| Formula | Case | Functional | Remark | Shortest edge of the pseudocubic cell [Å] | Middle edge of the pseudocubic cell [Å] | Longest edge of the pseudocubic cell [Å] |
|---|---|---|---|---|---|---|
| Ti-doped tetragonal ZrO2 (P42/nmc) with 6.25% of the cation sites substituted | Zr30Ti2O64 SQS supercell, one configuration, matched to the polar phase's (111) plane at 0% biaxial strain, own lowest-energy orientation | PBEsol | not checked against measurements | 5.066 | 5.077 | 5.195 |
| cation–anion co-doped tetragonal ZrO2 (P42/nmc) with Sc on 6.25% of cation sites and F on 3.12% of anion sites | σ = 0, single SQS configuration, Zr30Sc2O62F2 | PBEsol | not checked against measurements | 5.071 | 5.071 | 5.179 |
| m-phase Hf0.5Zr0.5O2 (P21/c) with a titanium content of 12.5% of all cations | Hf14Zr14Ti4O64 SQS supercell, one configuration, matched to the polar phase's (001) plane at 0% biaxial strain, own lowest-energy orientation | LDA | not checked against measurements | 4.953 | 5.171 | 5.185 |
| Hf0.5Zr0.5O2 in the orthorhombic Pbcn structure with 6.25% Ce substitution on the cation sublattice | Hf15Zr15Ce2O64 SQS supercell, one configuration, matched to the polar phase's (111) plane at +2% biaxial strain, own lowest-energy orientation | r²SCAN+rVV10 | not checked against measurements | 5.067 | 5.217 | 5.526 |
| t-HfO2:Ca (P42/nmc) with 3.12% Ca on the cation sublattice and 1.56% charge-compensating V_O on the O sublattice | Hf31CaO63 SQS supercell, one configuration, matched to the polar phase's (001) plane at 0% biaxial strain, own lowest-energy orientation | LDA | not checked against measurements | 4.981 | 5.008 | 5.185 |
| Hf0.5Zr0.5O2 in the monoclinic P21/c phase | Hf16Zr16O64 SQS supercell, one configuration, matched to the polar phase's (101) plane at -2% biaxial strain, own lowest-energy orientation | r²SCAN | not checked against measurements; the monoclinic phase is strongly distorted | 4.950 | 5.206 | 5.500 |
| cadmium-doped ZrO2, antipolar orthorhombic phase (Pbca), 6.25% of cation sites doped, 3.12% of oxygen sites vacant as compensation | σ = 0, single SQS configuration, Zr30Cd2O62 | r²SCAN+rVV10 | not checked against measurements | 5.027 | 5.119 | 5.269 |
| gadolinium-doped Hf0.5Zr0.5O2, antipolar orthorhombic phase (Pbca), 6.25% of cation sites doped, 1.56% of oxygen sites vacant as compensation | Hf15Zr15Gd2O63 SQS supercell, one configuration, matched to the polar phase's (001) plane at -3% biaxial strain, own lowest-energy orientation | r²SCAN | not checked against measurements | 4.918 | 5.126 | 5.317 |